Relaxed structures from a DFT study of Mo at the Σ9 (221)[1-10] symmetric tilt grain boundary in fcc Rh

They can include metastable forms and reference structures, such as a clean host or a free molecule. Learned potentials proposed many of the starting structures, and made any amorphous part.

A bicrystal and its third vector (MoRh151), relaxed in r2SCAN:
152
Lattice="5.3749 8.0623 0.0032 -5.3749 8.0623 0.0033 -0.0001 0.0099 24.6128" pbc="T T T"
Rh 0.669 2.046 0.546
Rh -2.017 10.104 0.545
Rh 0.671 10.104 0.545
Rh 3.36 10.108 0.546
Rh -0.673 4.208 1.101
Rh 2.013 4.206 1.101
Rh -0.673 12.264 1.107
Rh 2.016 12.269 1.101
Rh -2.016 6.542 1.681
Rh 0.67 6.542 1.684
Rh 3.358 6.544 1.677
Rh 0.671 14.606 1.68
Rh -3.362 8.724 2.366
Rh -0.673 8.726 2.368
Rh 2.016 8.724 2.362
Rh 4.702 8.726 2.369
Rh 0.67 2.916 3.013
Rh -2.019 10.976 3.012
Rh 0.673 10.976 3.013
Rh 3.359 10.978 3.013
Rh -3.362 5.167 3.607
Rh -0.673 5.167 3.606
Rh 2.016 5.167 3.61
Rh -0.673 13.227 3.587
Rh -4.706 7.389 4.247
Rh -2.018 7.391 4.249
Rh 3.36 7.389 4.247
Rh 0.672 7.391 4.252
Rh -0.673 1.563 4.908
Rh -3.352 9.639 4.89
Rh -0.673 9.633 4.911
Rh 2.006 9.639 4.886
Rh -2.02 3.827 5.519
Rh 0.674 3.827 5.522
Rh -2.013 11.894 5.521
Rh 0.667 11.894 5.521
Rh -3.363 6.047 6.148
Rh -0.673 6.048 6.155
Rh 2.016 6.047 6.151
Rh -0.673 14.121 6.165
Rh -4.716 8.256 6.802
Rh -2.019 8.263 6.789
Rh 0.673 8.263 6.789
Rh 3.37 8.256 6.799
Rh -0.673 2.471 7.394
Rh -3.37 10.506 7.395
Rh -0.673 10.527 7.399
Rh 2.024 10.506 7.392
Rh -2.023 4.708 8.055
Rh 0.677 4.708 8.058
Rh -2.001 12.79 8.059
Rh 0.655 12.79 8.059
Rh -3.382 6.932 8.692
Rh -0.673 6.93 8.7
Rh 2.036 6.932 8.695
Mo -0.673 14.979 8.759
Rh 0.66 1.112 9.284
Rh -2.022 9.182 9.289
Rh 0.676 9.182 9.289
Rh 3.368 9.175 9.284
Rh -0.673 3.374 9.926
Rh 2.022 3.383 9.936
Rh -0.673 11.426 9.935
Rh 2.007 11.445 9.936
Rh 3.363 5.547 10.614
Rh -2.013 5.55 10.627
Rh 0.667 5.55 10.631
Rh 0.666 13.609 10.617
Rh -3.364 7.904 11.204
Rh -0.673 7.897 11.188
Rh 2.018 7.904 11.207
Rh 4.702 7.879 11.19
Rh 0.667 2.004 11.76
Rh -2.019 10.06 11.759
Rh 0.673 10.06 11.759
Rh 3.362 10.066 11.76
Rh -3.361 6.045 12.853
Rh -0.673 6.044 12.853
Rh 2.015 6.045 12.857
Rh -0.673 14.088 12.861
Rh -2.016 3.882 13.404
Rh 0.67 3.882 13.407
Rh -2.018 11.936 13.414
Rh 0.672 11.936 13.414
Rh -0.673 1.554 13.997
Rh -3.363 9.603 13.993
Rh -0.673 9.606 13.991
Rh 2.017 9.603 13.99
Rh -4.707 7.422 14.67
Rh -2.018 7.424 14.676
Rh 0.672 7.424 14.679
Rh 3.361 7.422 14.67
Rh -3.361 5.171 15.319
Rh -0.673 5.172 15.318
Rh 2.015 5.171 15.322
Rh -0.673 13.23 15.327
Rh 0.672 2.923 15.917
Rh -2.017 10.981 15.918
Rh 0.671 10.981 15.918
Rh 3.357 10.986 15.917
Rh -3.362 8.76 16.561
Rh -0.673 8.759 16.555
Rh 2.016 8.76 16.558
Rh 4.702 8.762 16.556
Rh -2.017 6.518 17.211
Rh 0.671 6.518 17.214
Rh 3.358 6.518 17.211
Rh 0.67 14.581 17.214
Rh -0.673 4.257 17.825
Rh 2.015 4.256 17.828
Rh -0.673 12.318 17.829
Rh 2.014 12.318 17.828
Rh 0.671 2.039 18.46
Rh -2.017 10.1 18.46
Rh 0.671 10.1 18.46
Rh 3.358 10.101 18.46
Rh -3.361 7.884 19.09
Rh -0.673 7.884 19.09
Rh 2.015 7.884 19.093
Rh 4.702 7.883 19.09
Rh -2.017 5.621 19.702
Rh 0.671 5.621 19.705
Rh 3.358 5.621 19.702
Rh 0.671 13.683 19.706
Rh -0.673 3.38 20.361
Rh 2.014 3.379 20.365
Rh -0.673 11.442 20.363
Rh 2.015 11.442 20.365
Rh 0.671 1.156 21.004
Rh -2.017 9.219 21.005
Rh 0.671 9.219 21.005
Rh 3.358 9.219 21.004
Rh -3.361 6.967 21.593
Rh -0.673 6.968 21.593
Rh 2.015 6.967 21.596
Rh -0.673 15.031 21.598
Rh -2.016 4.718 22.242
Rh 0.67 4.718 22.245
Rh -2.016 12.781 22.245
Rh 0.67 12.781 22.245
Rh -0.673 2.535 22.926
Rh -3.361 10.597 22.933
Rh -0.673 10.597 22.932
Rh 2.015 10.597 22.929
Rh -4.703 8.26 23.51
Rh -2.017 8.259 23.506
Rh 0.672 8.259 23.506
Rh 3.358 8.26 23.507
Rh -3.36 6.099 24.063
Rh -0.673 6.099 24.063
Rh 2.014 6.099 24.066
Rh -0.673 14.161 24.066

A bicrystal and its third vector (MoRh75), relaxed in r2SCAN:
76
Lattice="5.3749 0 0 2.6874 8.0623 0.0052 0 0.0159 24.6228" pbc="T T T"
Rh 3.36 2.045 0.544
Rh 6.048 2.045 0.544
Rh 2.017 4.208 1.101
Rh 4.704 4.208 1.108
Rh 3.362 6.542 1.684
Rh 6.047 6.542 1.684
Rh 2.017 0.664 2.359
Rh 4.704 0.663 2.366
Rh 3.361 2.915 3.012
Rh 6.047 2.915 3.013
Rh 2.017 5.161 3.59
Rh 4.704 5.171 3.618
Rh 3.36 7.39 4.253
Rh 6.048 7.39 4.253
Rh 2.017 1.587 4.879
Rh 4.704 1.556 4.908
Rh 3.362 3.824 5.526
Rh 6.046 3.824 5.526
Rh 2.017 6.046 6.166
Rh 4.704 6.052 6.154
Rh 0.667 0.189 6.803
Rh 3.367 0.189 6.803
Rh 4.704 2.428 7.396
Rh 2.017 2.463 7.402
Rh 3.352 4.729 8.064
Rh 6.056 4.729 8.064
Rh 4.704 6.933 8.702
Mo 7.391 6.916 8.759
Rh 0.67 1.107 9.288
Rh 3.363 1.107 9.288
Rh 4.704 3.36 9.92
Rh 2.017 3.397 9.956
Rh 3.358 5.551 10.622
Rh 6.051 5.551 10.622
Rh 4.705 7.908 11.223
Rh 7.392 7.884 11.198
Rh 0.672 2.007 11.765
Rh 3.361 2.008 11.765
Rh 2.016 6.032 12.867
Rh 4.704 6.051 12.867
Rh 3.361 3.879 13.422
Rh 6.045 3.879 13.423
Rh 2.016 1.546 13.995
Rh 4.704 1.558 14.011
Rh 3.358 7.426 14.683
Rh 6.049 7.427 14.683
Rh 2.016 5.172 15.334
Rh 4.704 5.177 15.331
Rh 3.359 2.927 15.931
Rh 6.048 2.927 15.931
Rh 2.016 0.705 16.564
Rh 4.704 0.703 16.563
Rh 3.36 6.526 17.223
Rh 6.047 6.526 17.223
Rh 2.016 4.265 17.84
Rh 4.703 4.266 17.839
Rh 3.36 2.047 18.47
Rh 6.047 2.047 18.47
Rh 4.703 7.892 19.103
Rh 7.391 7.891 19.102
Rh 3.36 5.631 19.717
Rh 6.047 5.631 19.717
Rh 2.016 3.392 20.377
Rh 4.704 3.391 20.376
Rh 0.673 1.169 21.013
Rh 3.36 1.169 21.013
Rh 4.704 6.981 21.608
Rh 7.391 6.981 21.606
Rh 3.36 4.733 22.257
Rh 6.047 4.733 22.257
Rh 2.016 2.546 22.937
Rh 4.704 2.547 22.94
Rh 0.671 0.213 23.517
Rh 3.36 0.213 23.516
Rh 4.704 6.114 24.077
Rh 7.391 6.114 24.076

A bicrystal and its third vector (MoRh37), relaxed in r2SCAN:
38
Lattice="2.6874 0 0 0 8.0623 0.01 -0.0003 0.0305 24.6429" pbc="T T T"
Rh 0.671 2.04 0.541
Rh 2.015 4.205 1.102
Rh 0.671 6.538 1.683
Rh 2.015 0.657 2.358
Rh 0.671 2.913 3.008
Rh 2.015 5.164 3.595
Rh 0.671 7.389 4.26
Rh 2.015 1.576 4.878
Rh 0.671 3.819 5.529
Rh 2.015 6.048 6.171
Rh 0.671 0.175 6.819
Rh 2.015 2.428 7.394
Rh 0.671 4.733 8.068
Mo 2.015 6.922 8.758
Rh 0.671 1.11 9.286
Rh 2.015 3.383 9.944
Rh 0.671 5.534 10.639
Rh 2.015 7.897 11.207
Rh 0.671 2.02 11.778
Rh 2.014 6.072 12.886
Rh 0.67 3.908 13.432
Rh 2.014 1.592 14.024
Rh 0.671 7.463 14.698
Rh 2.014 5.206 15.347
Rh 0.671 2.963 15.952
Rh 2.014 0.738 16.579
Rh 0.671 6.559 17.237
Rh 2.014 4.3 17.858
Rh 0.671 2.08 18.487
Rh 2.014 7.925 19.117
Rh 0.671 5.664 19.734
Rh 2.014 3.426 20.394
Rh 0.671 1.204 21.028
Rh 2.014 7.016 21.623
Rh 0.671 4.769 22.275
Rh 2.014 2.582 22.958
Rh 0.671 0.247 23.528
Rh 2.014 6.149 24.094
